DFT results

Calculations on low-density amorphous InGaZnO4 (5.53 g/cm³) with an O vacancy (168-atom sample no. 4, Fermi level at the conduction band minimum, against ½O2) with HSE06 (relaxed in HSE06) (remark: a learned potential made the glass; not checked against measurements; corrected for the glass's own relaxation) yield a lowest formation energy plus long-range migration barrier (charge +2) of 3.92 eV.